r2SCAN+rVV10 run on rhombohedral BeB12N2 [R-3m] finished: calculated VBM–CBM gap = 3.10 eV
r2SCAN run on trigonal YNb3C3 [P-3m1] finished: calculated VBM–CBM gap = 0.00 eV
HSE06 run on tetragonal PH4Br [P4/nmm] finished: calculated VBM–CBM gap = 5.31 eV
r2SCAN run on tetragonal Zr5FeAu2 [P4mm] finished: calculated VBM–CBM gap = 0.00 eV